Q: What does derived from HSE06, and from a hydrogen-like model (on r²SCAN's band mass), and from the study of a defect (r²SCAN, against HSE06's band edges) give for Cl on S's site in vysotskite (PdS) in P42/m?
A: The ionized donor formation energy with the Fermi level at the conduction band minimum is 0.49 eV.

Q: What does derived from HSE06, and from the study of a defect (r²SCAN, against HSE06's band edges) give for a F substitutional on O in Bi24V2O41 in P222?
A: The ionized donor formation energy with the Fermi level at the conduction band minimum is 1.82 eV.

Task: estimate the derived from HSE06, and from the study of a defect (r²SCAN, against HSE06's band edges, with one trapped carrier's self-interaction removed) result for Sn on Ga's site in Sr5Ga6O14 in P21/c.
Answer: ionized donor formation energy with the Fermi level at the conduction band minimum 2.60 eV